DFT results

| Formula | Space group | Case | Theory | Remark | Result | experiment |
|---|---|---|---|---|---|---|
| Pt-Au compound PtAu | No. 123 | - | DFT-PBE | doubtful | electronic density of states near the Fermi level (within about 0.4 eV) 0.794 states/eV per atom | - |
| Ge5Si | No. 4 | - | HSE03 | - | theoretical largest eigenvalue gap in the neighborhood of the Fermi level 0.851 eV; theoretical E_gap (HOMO-LUMO) 0.851 eV | - |
| CuPt-ordered InAlP2 | - | (11-20) surface, slab thickness = 4.0 Å | DFT-PBE | doubtful: it includes the strain energy of another functional's geometry | surface energy per unit area 0.55 J m⁻² | - |
| boron nitride | No. 42 | 2D sheet, 2-layer stack | rev-vdW-DF2 | - | E_vac − E_CBM 1.83 eV | BN (cubic, F-43m): electron affinity = -0.3 eV |
| HfVO4 (hafnium vanadium oxide) | No. 4 | (001) surface, slab thickness = 9.9 Å | vdW-DF-cx | - | ionisation energy 2.64 eV | - |
| dhcp aluminum | - | (0001) surface, slab thickness = 16.5 Å | PBEsol+D3(BJ) | - | surface energy per unit area 1.41 J m⁻² | Al (fcc, Fm-3m): mean surface energy = 1.169 J/m² (polycrystal, ultrasonic measurement) |
| MnS | R-3m | - | DFT-PBE | - | cell parameter a 3.641 Å; lattice parameter c 8.831 Å | - |
| PtPdSi2 | P21/m | (010) surface, 5.3 Å film | MACE-MPA-0 (machine-learned potential) | - | surface energy per unit area 1.38 J m⁻² | - |